Calculated properties

Compound; System; Theory; net μ_spin per cell [μB]; Maximum atom-resolved spin moment [μB]; Largest single-atom μ_orb (magnitude) [μB]
hexagonal perovskite barium nickelate; niobium atom occupying a nickel lattice site (Nb(Ni)), substitution level 1/6; PBEsol+SOC; 1; 0.302; 0.013